Computed values

When the point defect Sc_Mg in ordered Mg₀.₂₅Zn₀.₇₅Se in P4̄3m, cubic (chemically ordered alloy) is calculated with DFT (r2SCAN), the nearest-neighbor Sc-Se distance (charge state +1) is 2.59 Å, the Sc displacement from the ideal lattice site, charge state +1 is 0.01 Å, the nearest-neighbor Sc-Se distance (charge state 0) is 2.63 Å and the Sc displacement from the ideal lattice site, charge state 0 is 0.01 Å.